DFT results

## gas-phase reaction F2 → 2 F
a collision-limit estimate on PBE0-D3(BJ) with Lindemann falloff results
remark: not checked against measurements
decadic logarithm of the maximum rate coefficient in s⁻¹ at 300 °C in 100 Pa of N2: -5.5